Simulation summary

monoclinic Ag$_{2}$S$_{3}$Te (space group No. 9) by r2SCAN shifted to the HSE06 gap => long-wavelength refractive index 2.75, optical dielectric constant 7.55, 589 nm refractive index 3.12, birefringence in the long-wavelength limit 0.197, 589 nm birefringence 0.253, threshold energy for direct absorption of 1 per micrometer 2.40 eV
trigonal Cl$_{2}$F$_{6}$K$_{3}$Ta (space group No. 164) by r2SCAN shifted to the HSE06 gap => long-wavelength refractive index 1.53, optical dielectric constant 2.33, 589 nm refractive index 1.54, birefringence in the long-wavelength limit 0.007, 589 nm birefringence 0.007, V-number 56
trigonal BrCl$_{2}$Cs$_{3}$ (space group No. 164) by r2SCAN+rVV10 shifted to the HSE06 gap => long-wavelength refractive index 1.60, optical dielectric constant 2.55, 589 nm refractive index 1.62, birefringence in the long-wavelength limit 0.001, 589 nm birefringence 0.001, V-number 44
monoclinic P$_{2}$Se (space group No. 12) by r2SCAN+rVV10 shifted to the HSE06 gap => long-wavelength refractive index 2.83, optical dielectric constant 7.99, 589 nm refractive index 3.22, birefringence in the long-wavelength limit 0.570, 589 nm birefringence 0.617, threshold energy for direct absorption of 1 per micrometer 1.98 eV
Rb2Hg(SeO3)2 (space group R-3m) by r2SCAN shifted to the HSE06 gap => long-wavelength refractive index 1.83, optical dielectric constant 3.34, 589 nm refractive index 1.86, birefringence in the long-wavelength limit 0.131, 589 nm birefringence 0.144, V-number 31
LiH2PO4 (space group Pna21) by r2SCAN shifted to the HSE06 gap => long-wavelength refractive index 1.50, optical dielectric constant 2.25, 589 nm refractive index 1.51, birefringence in the long-wavelength limit 0.032, 589 nm birefringence 0.033, V-number 89
LiPr4CuO8 (space group Cmmm) by r2SCAN shifted to the HSE06 gap => long-wavelength refractive index 2.14, optical dielectric constant 4.57, 589 nm refractive index 2.20, birefringence in the long-wavelength limit 0.091, 589 nm birefringence 0.126, V-number 22
CsYMnTe3 (space group Cmcm) by r2SCAN+rVV10 shifted to the HSE06 gap => long-wavelength refractive index 2.49, optical dielectric constant 6.21, 589 nm refractive index 2.81, birefringence in the long-wavelength limit 0.212, 589 nm birefringence 0.411, threshold energy for direct absorption of 1 per micrometer 2.44 eV
monoclinic Cs$_{3}$Np$_{2}$Se$_{6}$Y (space group No. 12) by r2SCAN+rVV10 shifted to the HSE06 gap => long-wavelength refractive index 2.33, optical dielectric constant 5.42, 589 nm refractive index 2.62, birefringence in the long-wavelength limit 0.238, 589 nm birefringence 0.520, threshold energy for direct absorption of 1 per micrometer 1.83 eV
K2IrCl5·H2O (space group Pnma) by r2SCAN shifted to the HSE06 gap => long-wavelength refractive index 1.75, optical dielectric constant 3.06, 589 nm refractive index 1.78, birefringence in the long-wavelength limit 0.061, 589 nm birefringence 0.067, V-number 34
C24H26O6S2 (space group P-1) by r2SCAN+rVV10 shifted to the HSE06 gap => long-wavelength refractive index 1.78, optical dielectric constant 3.15, 589 nm refractive index 1.83, birefringence in the long-wavelength limit 0.315, 589 nm birefringence 0.377, V-number 17
rhombohedral Ge$_{3}$I$_{8}$Mn (space group No. 166) by r2SCAN+U+rVV10 shifted to the HSE06 gap => long-wavelength refractive index 2.62, optical dielectric constant 6.87, 589 nm refractive index 2.87, birefringence in the long-wavelength limit 0.125, 589 nm birefringence 0.189, V-number 7.9
chalcopyrite BeGeN$_{2}$ by r2SCAN shifted to the HSE06 gap => long-wavelength refractive index 2.17, optical dielectric constant 4.72, 589 nm refractive index 2.21, birefringence in the long-wavelength limit 0.012, 589 nm birefringence 0.013, V-number 40
YBe3P3 (space group R-3) by r2SCAN shifted to the HSE06 gap => long-wavelength refractive index 3.23, optical dielectric constant 10.5, 589 nm refractive index 4.05, birefringence in the long-wavelength limit 0.309, 589 nm birefringence 0.702, threshold energy for direct absorption of 1 per micrometer 1.79 eV
K2AgTaS4 (space group Fddd) by r2SCAN+rVV10 shifted to the HSE06 gap => long-wavelength refractive index 2.14, optical dielectric constant 4.59, 589 nm refractive index 2.25, birefringence in the long-wavelength limit 0.113, 589 nm birefringence 0.131, V-number 14
rhombohedral MgO$_{6}$Se$_{2}$Tl$_{2}$ (space group No. 166) by r2SCAN shifted to the HSE06 gap with spin–orbit coupling => long-wavelength refractive index 2.11, optical dielectric constant 4.46, 589 nm refractive index 2.19, birefringence in the long-wavelength limit 0.049, 589 nm birefringence 0.039, V-number 19
rhombohedral BaCo$_{3}$NiO$_{8}$ (space group No. 166) by r2SCAN+U shifted to the HSE06 gap => long-wavelength refractive index 2.79, optical dielectric constant 7.81, 589 nm refractive index 2.19, birefringence in the long-wavelength limit 0.931, 589 nm birefringence 0.028, threshold energy for direct absorption of 1 per micrometer 1.18 eV
triclinic C$_{22}$H$_{22}$Cl$_{2}$CuN$_{2}$O$_{8}$S$_{2}$ (space group No. 2) by r2SCAN+rVV10 shifted to the HSE06 gap => long-wavelength refractive index 1.78, optical dielectric constant 3.16, 589 nm refractive index 1.82, birefringence in the long-wavelength limit 0.346, 589 nm birefringence 0.396, V-number 24
monoclinic BiCl$_{3}$KNO$_{3}$ (space group No. 14) by r2SCAN shifted to the HSE06 gap with spin–orbit coupling => long-wavelength refractive index 1.88, optical dielectric constant 3.55, 589 nm refractive index 1.94, birefringence in the long-wavelength limit 0.062, 589 nm birefringence 0.069, V-number 21
TlCu2AsCl6 (space group R-3) by r2SCAN+rVV10 shifted to the HSE06 gap => long-wavelength refractive index 2.18, optical dielectric constant 4.74, 589 nm refractive index 2.34, birefringence in the long-wavelength limit 0.201, 589 nm birefringence 0.275, V-number 8.2
Li4NpS5 (space group I4/m) by r2SCAN shifted to the HSE06 gap => long-wavelength refractive index 2.85, optical dielectric constant 8.15, 589 nm refractive index 3.07, birefringence in the long-wavelength limit 0.105, 589 nm birefringence 1.498, threshold energy for direct absorption of 1 per micrometer 1.64 eV
KPmTe4 (space group P4/nbm) by r2SCAN+rVV10 shifted to the HSE06 gap => long-wavelength refractive index 3.03, optical dielectric constant 9.16, 589 nm refractive index 4.14, birefringence in the long-wavelength limit 0.860, 589 nm birefringence 2.065, threshold energy for direct absorption of 1 per micrometer 1.87 eV
RbLiAg2Br4 (space group I222) by r2SCAN+rVV10 shifted to the HSE06 gap => long-wavelength refractive index 1.90, optical dielectric constant 3.62, 589 nm refractive index 1.96, birefringence in the long-wavelength limit 0.116, 589 nm birefringence 0.128, threshold energy for direct absorption of 1 per micrometer 3.75 eV
tetragonal Ba$_{3}$In$_{2}$O$_{5}$Se (space group No. 123) by r2SCAN shifted to the HSE06 gap => long-wavelength refractive index 2.14, optical dielectric constant 4.58, 589 nm refractive index 2.25, birefringence in the long-wavelength limit 0.046, 589 nm birefringence 0.155, threshold energy for direct absorption of 1 per micrometer 2.34 eV
monoclinic BNaO$_{6}$Si$_{2}$ (space group No. 15) by r2SCAN shifted to the HSE06 gap => long-wavelength refractive index 1.55, optical dielectric constant 2.39, 589 nm refractive index 1.55, birefringence in the long-wavelength limit 0.015, 589 nm birefringence 0.015, V-number 90
monoclinic Ba$_{4}$CuO$_{12}$Re$_{2}$ (space group No. 12) by r2SCAN shifted to the HSE06 gap => long-wavelength refractive index 2.22, optical dielectric constant 4.94, 589 nm refractive index 2.31, birefringence in the long-wavelength limit 0.074, 589 nm birefringence 0.093, V-number 19
monoclinic N$_{3}$Rb$_{3}$Tc (space group No. 14) by r2SCAN shifted to the HSE06 gap => long-wavelength refractive index 2.17, optical dielectric constant 4.73, 589 nm refractive index 2.35, birefringence in the long-wavelength limit 0.381, 589 nm birefringence 0.543, threshold energy for direct absorption of 1 per micrometer 2.46 eV
cubic K$_{2}$O$_{6}$UZr (space group No. 225) by r2SCAN shifted to the HSE06 gap => long-wavelength refractive index 2.02, optical dielectric constant 4.10, 589 nm refractive index 2.08, V-number 24, threshold energy for direct absorption of 1 per micrometer 4.45 eV, calculated absorption onset relative to the band gap 0.58 eV
monoclinic AtO$_{5}$V (space group No. 9) by r2SCAN+rVV10 shifted to the HSE06 gap => long-wavelength refractive index 2.49, optical dielectric constant 6.20, 589 nm refractive index 2.70, birefringence in the long-wavelength limit 0.220, 589 nm birefringence 0.396, threshold energy for direct absorption of 1 per micrometer 2.72 eV
tetragonal Br$_{2}$Cs$_{2}$I$_{4}$Nb (space group No. 139) by r2SCAN+rVV10 shifted to the HSE06 gap => long-wavelength refractive index 2.09, optical dielectric constant 4.38, 589 nm refractive index 2.26, birefringence in the long-wavelength limit 0.028, 589 nm birefringence 0.065, threshold energy for direct absorption of 1 per micrometer 2.61 eV
triclinic C$_{11}$H$_{9}$Cl$_{2}$N$_{3}$O (space group No. 2) by r2SCAN+rVV10 shifted to the HSE06 gap => long-wavelength refractive index 1.81, optical dielectric constant 3.29, 589 nm refractive index 1.86, birefringence in the long-wavelength limit 0.272, 589 nm birefringence 0.326, V-number 21
orthorhombic C$_{7}$H$_{5}$Br$_{2}$NO (space group No. 19) by r2SCAN+rVV10 shifted to the HSE06 gap => long-wavelength refractive index 1.81, optical dielectric constant 3.27, 589 nm refractive index 1.85, birefringence in the long-wavelength limit 0.189, 589 nm birefringence 0.214, V-number 25